- PtCl2(CO)2–purge–SiH4–purge–H2–purge sequence for thermal ALD of PtSi on the Si-terminated PtSi(011) substrate (lattice constants b < a < c), doses: 10 Pa for 2 s then 100 Pa for 10 s then 100 Pa for 10 s, with 5 s purges: a mean-field microkinetic model on r2SCAN+rVV10//rev-vdW-DF2 (worse than guessing on published processes) (remark: this model missed its lab check; growth from the precursor alone may be false; the model has no sink for the precursor's carbon, so any that stays limits growth; some by-products' volatility is assumed; saturation is unsure, as dense layers rebuild the surface; no growth of PtSi, with solid C favoured; that may be false, as this functional puts deposition too far uphill) net Pt gain per ALD cycle at a substrate temperature of 100 °C 0.00 atoms/nm², net Si gain per ALD cycle at a substrate temperature of 100 °C 0.00 atoms/nm²